- pristine Si(100) in the p(2×2) buckled-dimer reconstruction after an uptake of 0.8 HBr nm⁻², recoil ejection of SiBr from the surface, recoil: 17.86 eV to whole SiBr, direction: outward normal, Si-Si bonds to surface: 3, depth of group's Si below highest atom: 2.09 Å, cell: 1.18 nm², temperature: 0 K, one trajectory: r2SCAN molecular dynamics kinetic energy of SiBr along the surface normal at t = 9.28 fs 16.91 eV, kinetic energy of SiBr along the surface normal at t = 18.97 fs 14.81 eV, kinetic energy of SiBr along the surface normal at t = 28.92 fs 12.79 eV, kinetic energy of SiBr along the surface normal at t = 39.22 fs 11.53 eV, kinetic energy of SiBr along the surface normal at t = 51.72 fs 10.46 eV, kinetic energy of SiBr along the surface normal at t = 62.96 fs 9.57 eV